{"compound": "Na2SnO2", "space_group": "P212121", "method": "HSE", "calculated smallest valence-to-conduction band separation at the same k-point [eV]": 3.23}
{"compound": "Tl2PtAs2S6", "space_group": "P-3", "method": "HSE", "calculated smallest valence-to-conduction band separation at the same k-point [eV]": 1.83}
{"compound": "TlAlF4", "space_group": "Cmcm", "method": "HSE", "calculated smallest valence-to-conduction band separation at the same k-point [eV]": 5.31, "density [g/cc]": 5.57, "formation energy ΔEcp relative to the most competing phases [meV per atom]": 8, "measured": "TlAlF4 (phase not stated): density 6.1 g/cm³"}
{"compound": "cubic perovskite KMgH3", "method": "HSE", "calculated smallest valence-to-conduction band separation at the same k-point [eV]": 5.92}